Simulation summary

[rigid-ion Morse (force field)] TiSiO4 (space group Fmmm, No. 69): frequency of the lowest Γ-point optical mode (negative values denote imaginary frequencies) = -48.86 cm⁻¹
[MACE-MPA-0 (machine-learned potential)] Zr3Mo2Si3 (space group P63/mcm, No. 193): frequency of the lowest Γ-point optical mode (negative values denote imaginary frequencies) = 85.54 cm⁻¹
[MACE-MPA-0 (machine-learned potential)] Hf4MoN5 (space group R-3m, No. 166): frequency of the lowest Γ-point optical mode (negative values denote imaginary frequencies) = 70.66 cm⁻¹
[MACE-MPA-0 (machine-learned potential)] cuprite-type Ag2O: frequency of the lowest Γ-point optical mode (negative values denote imaginary frequencies) = 29.04 cm⁻¹